## HfTaSeTe3 [Pm]
r2SCAN+rVV10 results
atomic volume: 27.5 Å3/atom

## orthorhombic ZrSiGe2 [No. 25]
PBEsol results
DOS within ~0.2 eV of EF: 0.464 states/eV per atom